Calculated properties

AlN, As incorporated on the N sublattice, 1 in every 18 substituted
functional: MACE-MPA-0 (machine-learned potential)
substitution energy: 5.0 eV

CdCl₂ [No. 166], Sb incorporated on the Cd sublattice, 14.3% Sb substitution
functional: PBE+D3(BJ)
net spin moment of the cell: 0.998 μB
largest spin moment on one atom: 0.349 μB